Computed values

* LaYNi$_2$Ge$_4$(110) surface in No. 38, slab thickness = 4.4 Å: r2SCAN+rVV10 (remark: doubtful: it includes the strain energy of another functional's geometry) surface energy γ 1.48 J/m2
* HfPdCuGa(110) surface in No. 216, slab thickness = 4.4 Å: DFT-LDA (remark: doubtful: it includes the strain energy of another functional's geometry) surface energy γ 2.04 J/m2
* CsRbTlBi(010) surface in No. 44, slab thickness = 15.7 Å: HISS (remark: doubtful: it includes the strain energy of another functional's geometry) surface energy γ 0.18 J/m2
* Hf$_2$NbAl(010) surface in No. 63, slab thickness = 9.9 Å: PET-OMAD-S (machine-learned potential) surface energy γ 2.01 J/m2
* Au$_6$GeBi$_2$(0001) surface in No. 164, slab thickness = 5.8 Å: HSE (remark: doubtful: it includes the strain energy of another functional's geometry) surface energy γ 0.53 J/m2
* Ca$_2$RhIn$_3$(10-10) surface in No. 194, slab thickness = 15.3 Å: r²SCAN surface energy γ 0.76 J/m2
* RhAu$_2$Zn$_3$(110) surface in No. 123, slab thickness = 6.4 Å: GAM (remark: doubtful: it includes the strain energy of another functional's geometry) surface energy γ 1.02 J/m2
* La$_2$CoSi(11-20) surface in No. 160, slab thickness = 4.0 Å: DFT-LDA (remark: doubtful: it includes the strain energy of another functional's geometry) surface energy γ 1.08 J/m2
* Zr4FeAg in P4/mcc, (101) surface, 8.4 Å film: r²SCAN surface energy γ 1.70 J/m2
* Na$_2$CuF$_4$(010) surface in No. 14, slab thickness = 9.2 Å: CHGNet 0.3.0 (machine-learned potential) surface energy γ 0.38 J/m2
* InAl3N4 in R3m, (11-20) surface, 8.0 Å film: DFT-LDA (remark: doubtful: it includes the strain energy of another functional's geometry) surface energy γ 1.99 J/m2
* FrLuS$_2$(11-20) surface in No. 166, slab thickness = 7.9 Å: sX-LDA (remark: doubtful: it includes the strain energy of another functional's geometry) surface energy γ 0.61 J/m2